With optB88-vdW, we obtain for SnPbGe2Se4 (P4/mmm) an energy of formation of -0.42 eV per atom.
Calculations on AlInB10As12 (Cm) with PET-OMat-S (machine-learned potential) yield an energy of formation of 0.11 eV per atom.
Calculations on Sc3Ta3Ga2N2 (Amm2) with DFT-PBEsol yield an energy of formation of -0.96 eV per atom.
With optB86b-vdW, we obtain for CoNiAs2 (P-3m1) (remark: doubtful: it includes the strain energy of another functional's geometry) an energy of formation of -0.28 eV per atom.
With AM05, we obtain for CsRbPtCl3Br3 (R3m) (remark: doubtful: it includes the strain energy of another functional's geometry) an energy of formation of -1.14 eV per atom.
Calculations on TaGe2 (P6_222) with DFT-PBE (remark: doubtful: it includes the strain energy of another functional's geometry) yield an energy of formation of -0.21 eV per atom.
With PBE+D3(BJ), we obtain for a nanosheet of ε-InSe (layer number N = 1) an energy of formation of -0.41 eV per atom.
With revPBE, we obtain for Ag7Au5In2Sn2 (I-42m) (remark: doubtful: it includes the strain energy of another functional's geometry) an energy of formation of -0.02 eV per atom.
With SevenNet-0 (machine-learned potential), we obtain for Rb2BiSbAl2O7 (P3m1) an energy of formation of -2.13 eV per atom.
With PET-OMat-S (machine-learned potential), we obtain for a sheet of WRe2S6 an energy of formation of -0.52 eV per atom.
With PET-OMAD-S (machine-learned potential), we obtain for TaW2N3 (P-6m2) an energy of formation of -0.65 eV per atom.
With DFT-PBEsol, we obtain for AgPt3Au2 (C2) an energy of formation of 0.03 eV per atom.